Q: What does DFT-PBEsol give for rhombohedral MgPb4S5 [R-3m] (under 0.5 GPa pressure) (remark: without LO-TO splitting)?
A: The highest-frequency Γ mode without LO–TO splitting is 278 1/cm.